Calculated properties

the gas-phase dissociative electron attachment e⁻ + InOBr → InO + Br⁻ by ωB97M-V//ωB97X-D3(BJ) (remark: not checked against measurements) → thermochemical onset at 0 K -0.69 eV
Si (Fd-3m) with Te on 1.85% of the Si sites (9.2×10²⁰ cm⁻³), periodic array of neutral dopants, at the undoped r2SCAN lattice, no spin-orbit coupling by r2SCAN (remark: not checked against measurements) → Fermi velocity relative to that of the undoped band, corrected for supercell zone folding 0.91, Fermi-surface spectral weight of the unfolded band 76 %, Te band character at EF 13 %, percentage contribution of the replaced atom to the undoped band at the Fermi level 1.9 %